{"formula": "α-Al2O3", "case": "interstitial H, charge state -1, S6 symmetry", "xc": "HSE06 at r²SCAN's lattice", "mean H–Al distance (defect H to 2 Al neighbours) [Å]": 1.653}
{"formula": "tricarbonyl(1,3-cyclohexadiene)ruthenium adsorbed on bare α-MoO3(010)", "case": "coverage 0.77 per nm², intact", "xc": "HSE06-D3//r²SCAN+rVV10", "remark": "not checked against measurements; the gap nearly closes, so it's sensitive to the cell and method", "energy of adsorption, negative when adsorption is favorable [eV]": -0.48}
{"formula": "Mo(110) (clean surface)", "case": "reaction Ru(tmm)(CO)3 → Ru(tmm)(CO)2* + CO* (Ru(tmm)(CO)3 = tricarbonyl(trimethylenemethane)ruthenium), A = 1.12 nm² per cell", "xc": "optB88-vdW//r²SCAN+rVV10", "remark": "not checked against measurements", "reaction energy to the adsorbed products relative to the separated reactants (annealed surface) [eV]": -4.98}
{"formula": "2H-WSe2", "sg": "P63/mmc", "case": "N on Se's site next to Ta on W's site, 2H polytype, at the measured lattice, charge -1, Cs symmetry, local vibrational mode: the 2nd highest of 4", "xc": "r²SCAN", "mode kinetic energy fraction on the defect N": 0.94, "polar angle θ of the displacement relative to c (defect N) [degrees]": 9}